Computed values

crystal & space group & theory & result \\
\hline
Mg2ScSbO6 & R3 & AFQMC on the volume (with the RPA's size correction) & V_0 (AFQMC) 11.07 Å³/atom; relative AFQMC correction to the equilibrium volume 0.2 %; AFQMC bulk modulus 152.6 GPa \\
AgBiBr4 & P2/m & AFQMC on the volume (with the RPA's size correction) & V_0 (AFQMC) 30.55 Å³/atom; relative AFQMC correction to the equilibrium volume -1.6 % \\
ordered CaW0.5Mo0.5O4 & I-4 & AFQMC on the volume (with the RPA's size correction) & V_0 (AFQMC) 12.93 Å³/atom; relative AFQMC correction to the equilibrium volume -0.3 % \\
Ca2(O2)F2 & P-3m1 & AFQMC on the volume (with the RPA's size correction) & V_0 (AFQMC) 13.83 Å³/atom; relative AFQMC correction to the equilibrium volume 2.5 %; AFQMC bulk modulus 83.5 GPa \\